orthorhombic ScOI (space group Pmmn, orthorhombic) by vdW-DF-cx => E_form -2.63 eV/atom
hexagonal WS₂ (space group P6₃/mmc, hexagonal) by a calculation of effective masses (r2SCAN on HSE06+D3's structure, without spin-orbit coupling) => magnitude of the exchange splitting of the valence band edge 0.00 eV
orthorhombic BaCu₂ (space group Cmcm, orthorhombic) by DFT-r2SCAN => volume 30.8 Å3/atom
rock-salt ThC (space group Fm3̄m, cubic) by DFT-r2SCAN => volume 19.3 Å3/atom
cubic KSrBiZrO₆ (space group F4̄3m, cubic) by DFT-HSE06 => calculated electronic band gap 3.29 eV
tetragonal CaTl₂In (space group P4/mmm, tetragonal), wavelength: 633, thickness: 10 by PBEsol, for the best-conducting or the mean polarisation => lowest plasmon resonance energy (max-conductivity or avg. polarization) 10.31 eV
rhombohedral KIF₆ (space group R3̄, rhombohedral) by vdW-DF3-opt2 => E_form -2.05 eV/atom
orthorhombic BaMgSi (space group Pnma, orthorhombic) by r2SCAN+rVV10 => E_form -0.44 eV/atom